compound, symmetry, case, theory, remark, result
tetragonal Sn4Cu3PtCa2, No. 115, -, r2SCAN, -, main component Vzz of the EFG tensor at Pt 1.19 ×10²¹ V/m²; Pt-site field-gradient asymmetry parameter 0.00
triclinic BaSi7P10, No. 1, -, r2SCAN, -, "root mean square displacement (RMSD) of Ba along the crystallographic a axis at 298 K 0.122 Å; Ba rms displacement from equilibrium along b, ⟨u_b²⟩^(1/2), at 298 K 0.117 Å; Ba c-axis RMS displacement at 298 K 0.124 Å; root mean square displacement (RMSD) of Si along the crystallographic a axis at 298 K 0.080 Å; Si rms displacement from equilibrium along b, ⟨u_b²⟩^(1/2), at 298 K 0.081 Å; Si c-axis RMS displacement at 298 K 0.082 Å"
MgHgSeS, R3m, -, r2SCAN+rVV10, -, absolute value of the nuclear quadrupole coupling constant of mercury 29.1 MHz; position of the highest-frequency peak in the mercury NQR spectrum 14.5 MHz
monoclinic Ti2BaF10, No. 15, "substitutional yttrium impurity at the barium site, optimal growth conditions for forming the defect", r2SCAN with HSE06 band edges, further charges may be stable, "E_f(q = 0, EF = E_VBM) 0.79 eV"
monoclinic Rh3CuCa2O8, No. 8, -, r2SCAN, -, rms vibrational amplitude of calcium along a single axis at T = 298 K 0.089 Å; rms vibrational amplitude of copper along a single axis at T = 298 K 0.093 Å; rms vibrational amplitude of rhodium along a single axis at T = 298 K 0.066 Å; rms vibrational amplitude of oxygen along a single axis at T = 298 K 0.083 Å
tetragonal AuCu2Hf3, No. 99, gold-197 Mössbauer spectra, r2SCAN, -, Au quadrupole splitting -1.23 mm/s; main component Vzz of the EFG tensor at Au -11.6 ×10²¹ V/m²; Au-site field-gradient asymmetry parameter 0.00
Au2NpBr6, C2/c, -, r2SCAN+rVV10, -, n(Au 5d) per atom summed over filled states 9.7; centre of gravity of the occupied Au 5d states with respect to the top of the valence band -2.22 eV; n(Np 6d) per atom summed over filled states 2.2; n(Np 5f) per atom summed over filled states 3.9; centre of gravity of the occupied Np 5f states with respect to the top of the valence band -1.67 eV; n(Br 4p) per atom summed over filled states 5.2
tetragonal GaZnPt2Y, No. 119, -, r2SCAN, -, main component Vzz of the EFG tensor at Pt -25.0 ×10²¹ V/m²; Pt-site field-gradient asymmetry parameter 0.12
monoclinic In3CuK2Se6, No. 15, structure relaxed with r2SCAN+rVV10, G0W0@r2SCAN, -, calculated energy gap 2.09 eV
monoclinic SnPtRh6, No. 12, -, r2SCAN, -, single-crystal elastic constant C46 1.8 GPa
rhombohedral Rb6OBr3, No. 167, -, r2SCAN+rVV10, -, dNN(Rb–O) 2.71 Å; dNN(Rb–Br) 3.48 Å
KNaSmTaO5, P4/nmm, "W on Ta's site, in the growth that favours it most", r2SCAN with HSE06 band edges, -, "E_f(q = +1, EF = E_VBM) -3.15 eV; E_f(q = 0, EF = E_VBM) 0.79 eV; E_f(q = -1, EF = E_VBM) 5.75 eV; E_f(q = -2, EF = E_VBM) 10.96 eV"
tetragonal Pt4Ni4W, No. 139, -, r2SCAN, -, main component Vzz of the EFG tensor at Pt 6.84 ×10²¹ V/m²; Pt-site field-gradient asymmetry parameter 0.13
monoclinic Bi2SrBaO6, No. 4, -, r2SCAN+SOC, "The undoped crystal's own electrons and holes change the coefficient by 10 μV/K or more up to 10¹⁸ per cm³ at 600 K and up to 10¹⁹ at 900 K, and the second set's often at heavier doping and lower temperature too. Those values, of which some even have their sign reversed, hang on the gap, and on giving electrons and holes the same relaxation time. r2SCAN usually makes a gap too narrow. HSE06 gives these bands a gap of 1.01 eV", intrinsic Seebeck coefficient at 300 K with DOS scattering -957 μV/K
monoclinic Y3ONS2, No. 12, "oxygen on the sulfur site, Wyckoff 4i, x = 0.22, y = 0, z = 0.15, growth conditions giving the defect its lowest formation energy", r2SCAN with HSE06 band edges, -, "E_f(q = +1, EF = E_VBM) 1.12 eV; E_f(q = 0, EF = E_VBM) 1.36 eV"
ferroelectric orthorhombic hafnium(IV) oxide, -, interstitial cobalt, r2SCAN with HSE06 band edges, -, (0/-) defect level above the top of the valence band 4.92 eV; (0/-) defect level below the bottom of the conduction band 1.17 eV